amorphous InGaZnO4 of low density (5.53 g/cm³), Ga atom (with a share of the trapped electrons; neighbours O at 1.87, 1.90 and 1.92 Å; nearest metal In at 2.64 Å; 1.58 Å from the defect) at an O vacancy (charge 0; the missing O was bonded to 1 In and 2 Ga; nearest metals Ga at 1.6 Å, In at 1.7 Å, Ga at 2.5 Å, Zn at 3.0 Å and Ga at 3.5 Å); r²SCAN (remark: such values missed their lab check; a learned potential made the glass); ⁷¹Ga quadrupolar coupling constant C_Q -15.0 MHz; quadrupole asymmetry parameter η 0.75